hexagonal Al₃ZnTi₂ [P6₃/mmc, hexagonal], at the lattice parameters of Sc₂ZnAl₃ by DFT-LDA → calculated VBM–CBM gap 0.00 eV
orthorhombic GeTi₃C₃Sn [Amm2, orthorhombic] by DFT (PBEsol) (remark: without LO-TO splitting) → highest Γ-point phonon frequency 608 cm-1
tetragonal Hg₃BeS₄ [I4̄2m, tetragonal] by PET-OMat-S+D3(BJ) (machine-learned potential) → VRH shear modulus G 22.61 GPa, VRH Young's modulus 60.84 GPa, C11 85.42 GPa, C12 56.82 GPa, C13 56.21 GPa, C33 81.51 GPa
V2Pd5Rh [I4/mmm] by WC → N(E) within ~0.2 eV of E_F 1.153 states/eV per atom, spin polarisation of the electronic states near the Fermi level 73.58 %, largest on-site spin moment 1.036 μB
cubic GaCoFeHf [F4̄3m, cubic] by HSE06 hybrid DFT → calculated VBM–CBM gap 0.93 eV
SrAuAs [P-6m2], on the lattice of SrAuP by DFT-LDA → N(E) within ~0.2 eV of E_F 0.290 states/eV per atom, Fermi velocity averaged over the Fermi surface 4.120 10⁵ m/s
trigonal In₄P₃As [P3m1, trigonal], uniaxially strained by +0.8% along [0001] by DD-RSH-CAM → calculated VBM–CBM gap 1.00 eV
AgCo7 [P4/mmm] by EAM (force field) (remark: without LO-TO splitting) → highest Γ-point phonon frequency 307 cm-1